{"formula": "PtCoRuSi6", "sg": "I4mm, #107", "xc": "DFT-PBE", "electronic density of states near the Fermi level (within about 0.2 eV) [states/eV per atom]": 0.399}
{"formula": "SnCuAg2", "sg": "Pmm2, #25", "case": "+3% equibiaxial strain in (010)", "xc": "PBE+D3(BJ)", "electronic density of states near the Fermi level (within about 0.2 eV) [states/eV per atom]": 0.295}
{"formula": "Mo4V", "sg": "Fmmm, #69", "xc": "vdW-DF-cx", "electronic density of states near the Fermi level (within about 0.2 eV) [states/eV per atom]": 0.552}
{"formula": "SnTiSe", "sg": "P3m1, #156", "case": "lattice parameters set to TiSnS values", "xc": "DFT-PBE", "electronic density of states near the Fermi level (within about 0.2 eV) [states/eV per atom]": 0.625, "Fermi-surface average of v_F [10⁵ m/s]": 3.782}
{"formula": "WNbS4", "sg": "P-6m2, #187", "xc": "DFT-PBE", "electronic density of states near the Fermi level (within about 0.2 eV) [states/eV per atom]": 0.430}
{"formula": "L10 FeNi", "case": "strained +3.6% in shear between [110] and [001]", "xc": "WC", "electronic density of states near the Fermi level (within about 0.2 eV) [states/eV per atom]": 0.651, "Fermi-surface average of v_F [10⁵ m/s]": 4.503, "near-E_F spin polarization [%]": -28.08, "maximum local spin moment [μB]": 2.516, "energy relative to the unstrained structure [meV atom⁻¹]": 6.366, "shearing stress (τ) [GPa]": 5.103, "measured": "unstrained Fe0.5Ni0.5 (alloy, Fm-3m): ordered moment = 2.6 μB (for Fe, neutron diffraction and magnetometry)"}
{"formula": "PbGe", "sg": "F-43m, #216", "xc": "PW91", "electronic density of states near the Fermi level (within about 0.2 eV) [states/eV per atom]": 0.174, "Fermi-surface average of v_F [10⁵ m/s]": 8.158}
{"formula": "TiH2", "sg": "Fm-3m, #225", "case": "lattice parameters set to ZrH2 values", "xc": "DFT (LDA)", "electronic density of states near the Fermi level (within about 0.2 eV) [states/eV per atom]": 0.765, "Fermi-surface average of v_F [10⁵ m/s]": 1.606}
{"formula": "ordered Hf0.5Ti0.5Ge0.5Si1.5", "sg": "C2, #5", "case": "strained +3% in shear between [001] and [010]", "xc": "rev-vdW-DF2", "electronic density of states near the Fermi level (within about 0.2 eV) [states/eV per atom]": 0.344, "energy relative to the unstrained structure [meV atom⁻¹]": 3.171, "shearing stress (τ) [GPa]": 2.160}
{"formula": "Hg3BeO4", "sg": "I-42m, #121", "xc": "AM05", "remark": "doubtful", "electronic density of states near the Fermi level (within about 0.2 eV) [states/eV per atom]": 0.095}
{"formula": "Ta3NbC4", "sg": "C2/m", "xc": "DFT (r2SCAN)", "electronic density of states near the Fermi level (within about 0.2 eV) [states/eV per atom]": 0.326}
{"formula": "Sn2La3Ca3", "sg": "Pmmm, #47", "xc": "rSCAN", "electronic density of states near the Fermi level (within about 0.2 eV) [states/eV per atom]": 0.898}